Task: estimate the HSE06 hybrid DFT result for orthorhombic PbCaO3.
Answer: calculated least direct gap 1.71 eV, calculated band gap with spin-orbit coupling 1.70 eV and calculated least direct gap with spin-orbit coupling 1.70 eV

Task: estimate the r2SCAN+rVV10 result for C22H20Ag2F6N4O6S2 (P-1).
Answer: mean Bader charge (F) -0.68 e

Task: estimate the r2SCAN+U result for La2CoPdO6 (P21/c).
Answer: hole mass (at 7° from the normal to the ab plane) 0.84 m_e, hole mass (along b) 2.2 m_e and hole mass (at 7° from a) 2.6 m_e

Task: estimate the r2SCAN meta-GGA result for BaRh2Ge2 (Fddd).
Answer: electrons per atom (filled shells, Ba 5p) 6.0, band centre from the Fermi level (filled shells, Ba 5p) -13.82 eV, electrons per atom (filled shells, Rh 4d) 8.5, band centre from the Fermi level (filled shells, Rh 4d) -3.01 eV, electrons per atom (filled shells, Ge 4s) 1.5 and band centre from the Fermi level (filled shells, Ge 4s) -9.21 eV

Task: estimate the r2SCAN+rVV10 result for C18H14Br4 (P-1).
Answer: volume 11.5 Å³/atom

Task: estimate the r2SCAN+U result for TiFeSr3O7 (I4mm).
Answer: field gradient Vzz (Fe) -2.39 ×10²¹ V/m², field gradient's asymmetry (Fe) 0.00, field gradient Vzz (Ti) 0.96 ×10²¹ V/m², field gradient's asymmetry (Ti) 0.00, quadrupole coupling size (Ti) 5.74 MHz and highest NQR line (Ti) 1.23 MHz

Q: What does r2SCAN+rVV10 give for C4H4FN3O (P21/c)?
A: The formation energy is -0.43 eV/atom.

Q: What does r2SCAN meta-GGA give for Ga5Mo2 (P4/mbm)?
A: The interband ε2 (0.5 eV) is 51, the interband ε2 (0.75 eV) is 43, the interband ε2 (1 eV) is 37, the interband ε2 (1.25 eV) is 31, the interband ε2 (1.5 eV) is 28 and the interband ε2 (2 eV) is 20.

Q: What does r2SCAN meta-GGA give for Pt9CrV2 (P4/mmm)?
A: The site moments (V) is 1.50 μB and the site moments (Cr) is 3.29 μB.

Q: What does r2SCAN+rVV10 give for Ba4As2P (I-42d)?
A: The elastic constant (C11) is 66.2 GPa, the elastic constant (C12) is 22.4 GPa, the elastic constant (C13) is 20.0 GPa, the elastic constant (C33) is 64.1 GPa, the elastic constant (C44) is 9.8 GPa and the elastic constant (C66) is 13.8 GPa.

Q: What does r2SCAN meta-GGA give for MgSr2GeN (P4/mmm)?
A: The volume is 23.3 Å³/atom.

Task: estimate the r2SCAN meta-GGA result for Li5Au6Sn (Immm).
Answer: electrons per atom (filled shells, Au 5d) 9.8, band centre from the Fermi level (filled shells, Au 5d) -4.50 eV, electrons per atom (filled shells, Sn 5s) 1.6, band centre from the Fermi level (filled shells, Sn 5s) -7.49 eV, electrons per atom (filled shells, Sn 5p) 3.2 and band centre from the Fermi level (filled shells, Sn 5p) -3.68 eV